Calculated properties

At the LDA level, N on the O site (6-fold site) in tetragonal RuSnSr2O6 in No. 87 (16.7% N) shows a DOS within ~0.4 eV of EF of 0.461 states/eV per atom, a spin polarization P close to the Fermi level of 15.70 %, a total spin magnetic moment of the cell of 0.941 μB and a maximum atom-resolved spin moment of 0.342 μB.